Simulation summary

Within vdW-DF-cx, Ir3Ge7-type Mo<sub>3</sub>Sb<sub>7</sub> is found to have an E<sub>f</sub> of -0.03 eV/atom.
Within r2SCAN+SOC, orthorhombic FeTi<sub>3</sub>N (Cmcm) is found to have a magneto-crystalline anisotropy energy density K<sub>MCA</sub> of 0.10 MJ/m³ and a magnetic anisotropy energy (MAE) of 0.041 meV per magnetic atom.
LuYO2(O2) (Cm) was studied in GW (G0W0 from r2SCAN), where its computed minimum direct band gap equals 6.70 eV, its computed band gap in the presence of spin-orbit coupling equals 6.54 eV and its computed minimum direct band gap with spin-orbit coupling equals 6.64 eV.
Within r2SCAN+SOC, orthorhombic Pt<sub>3</sub>Ni (Imm2) is found to have a magneto-crystalline anisotropy energy density K<sub>MCA</sub> of 1.96 MJ/m³, a magnetic anisotropy energy (MAE) of 0.71 meV per magnetic atom, an anisotropy field of 13 T, a dimensionless magnetic hardness (κ) of 4.06 and a theoretical (BH)_max of 30 kJ/m³.
monoclinic AuCoF<sub>5</sub> (C2/c) was studied in r2SCAN+U, where its principal EFG component V<sub>zz</sub> at the Au site equals -22.7 ×10²¹ V/m² and its η of the EFG at Au equals 0.19.
Within r2SCAN, tetragonal MnRb<sub>2</sub>H<sub>5</sub> (P4/mmm) (T/K = 300) is found to have a single-grain lattice thermal conductivity κ<sub>l</sub> (a axis, 100 nm grain) of 1.7 W m⁻¹ K⁻¹, a b-axis κ<sub>ph</sub> within one 100 nm crystallite of 1.7 W m⁻¹ K⁻¹ and a phonon thermal conductivity in the c direction inside one 100 nm grain of 2.4 W m⁻¹ K⁻¹.
YMgCo (Cmcm) was studied in r2SCAN+SOC, where its magneto-crystalline anisotropy energy density K<sub>MCA</sub> equals 0.11 MJ/m³ and its magnetic anisotropy energy (MAE) equals 0.046 meV per magnetic atom.
Pb on Bi's site in BiB3O6 (Pca21) (in the growth that favours it most) was studied in r2SCAN with HSE06 band edges, where its formation energy (E<sub>F</sub> = E<sub>g</sub>/2) equals -0.09 eV.
Within r2SCAN0, BiMnO3 (C2/c) is found to have a mean atomic volume of 12.3 Å³/atom.
Ba2YbTaO6 (R-3) was studied in r2SCAN shifted to the HSE06 gap, where its direct absorption onset at α = 1 μm⁻¹ equals 5.03 eV, its computed excess of the optical onset over the energy gap equals 0.10 eV, its direct absorption onset at α = 10 μm⁻¹ equals 5.10 eV, its optical absorption coefficient for vertical transitions at a wavelength of 589 nm equals 0.00 per μm and its η<sub>max</sub> of an ideal 0.5 μm thick solar cell (direct transitions only) equals 0.0 %.
Within r2SCAN, Hf2Cu3Au (P4mm) is found to have a principal EFG component V<sub>zz</sub> at the Au site of -3.89 ×10²¹ V/m², a η of the EFG at Au of 0.00, a magnitude of C<sub>Q</sub>(Au) of 51.4 MHz and a highest Au NQR frequency of 25.7 MHz.
Y3AlO (Cmcm) was studied in r2SCAN, where its net spin moment equals 0.00 μ_B/atom.
Within r2SCAN, tetragonal PtPd<sub>12</sub>Sb<sub>3</sub> (P4/mmm) is found to have a principal EFG component V<sub>zz</sub> at the Pt site of -9.65 ×10²¹ V/m² and a η of the EFG at Pt of 0.00.
orthorhombic PtAgAsS<sub>2</sub> (Cmc2<sub>1</sub>) was studied in HSE06+SOC, where its intrinsic σ/τ along the a axis at room temperature equals 3.8e-06 ×10¹⁸ per Ω m s and its σ<sub>bb</sub>/τ at zero doping and T = 300 K equals 2e-06 ×10¹⁸ per Ω m s.
Within r2SCAN+rVV10, Se<sub>0.51</sub>S<sub>0.34</sub>Sb<sub>0.15</sub> glass is found to have a mean coordination number ⟨r⟩ of 2.161 and a formation energy per atom (E<sub>form</sub>) of -0.011 eV/atom.
Within r2SCAN+U shifted to the HSE06 gap, orthorhombic NiMn<sub>5</sub>O<sub>10</sub>B<sub>2</sub> (Pmc2<sub>1</sub>) is found to have an optical absorption coefficient for vertical transitions at a wavelength of 589 nm of 10 per μm.
Within r2SCAN+rVV10, Sb(0001) on B-ended ZrB2(0001) (aluminium diboride structure) is found to have a W<sub>ad</sub> (capped at 2γ_metal) of 0.44 J m⁻².
Within r2SCAN+rVV10, RbAuHfTe3 (P21/m) is found to have a principal EFG component V<sub>zz</sub> at the Au site of 3.87 ×10²¹ V/m² and a η of the EFG at Au of 0.76.
Within r2SCAN with HSE06 band edges, Si on Al's site in AlF3 (P4/nmm) (site 2c at 0.25 0.25 0.09, in the growth that favours it most) is found to have a formation energy E<sub>f</sub> of the defect with charge +1 for a Fermi level at the top of the valence band of -5.19 eV, a formation energy E<sub>f</sub> of the defect with charge 0 for a Fermi level at the top of the valence band of 3.38 eV and a formation energy E<sub>f</sub> of the defect with charge -1 for a Fermi level at the top of the valence band of 10.79 eV.
Within r2SCAN+rVV10 with HSE06 band edges, a substitutional oxygen impurity at the nitrogen site in cubic BiSr<sub>3</sub>N (Pm-3m) (under the most favorable growth conditions for the defect) (remark: further charges may be stable; Its formation energy is below zero at every Fermi level, so either the crystal takes up this defect in bulk, or a competing phase that would limit it isn't listed) is found to have a formation energy E<sub>f</sub> of the defect with charge 0 for a Fermi level at the top of the valence band of -0.17 eV.
Within r2SCAN+rVV10, P3121 GeO2(10-10) on Pnma LaInO3(110) is found to have a W<sub>sep</sub> of 1.91 J m⁻² and an interface dipole of 1.67 eV.
Within r2SCAN, monoclinic IrCuSr<sub>3</sub>O<sub>6</sub> (C2/c) is found to have an Ir spin moment magnitude (with SOC) of 0.26 μB and a net spin magnetisation including spin-orbit coupling of 0.47 μB per formula unit.
KZn4(BO3)3 (P2/c) (at 300 K) was studied in r2SCAN, where its κ<sub>L</sub>,a equals 0.94 W m⁻¹ K⁻¹.
Within r2SCAN, orthorhombic IrTa<sub>4</sub>C<sub>2</sub> (Cmcm) is found to have a principal EFG component V<sub>zz</sub> at the Ir site of 31.1 ×10²¹ V/m², a η of the EFG at Ir of 0.41, a magnitude of C<sub>Q</sub>(Ir) of 613 MHz, a highest Ir NQR frequency of 315 MHz and a η of the EFG at C of 0.18.